First-principles data

compound & symmetry & case & method & surface energy per unit area [J/m²] \\
\hline
K₂O₂Zn(101) surface & Ibam & - & r2SCAN+rVV10 & 0.61 \\
Au3InPb & P-3m1 & (0001) surface & r2SCAN+rVV10 & 0.40 \\
BaMg₂P₂(10-11) surface & P-3m1 & - & r2SCAN+rVV10 & 0.63 \\
Hf2N2S & P-3m1 & (01-11) surface & r2SCAN+rVV10 & 1.39 \\
AcPb₂Pt₂(110) surface & P2₁/m & - & r²SCAN & 0.71 \\
cristobalite-like GeSe₂(110) surface & I-42d & - & r2SCAN+rVV10 & 0.64 \\
B₂P₄W(0001) surface & P6₃mc & - & r²SCAN & 1.67 \\
LaNiH4 & Cmcm & (010) surface, no spin & r²SCAN & 0.71 \\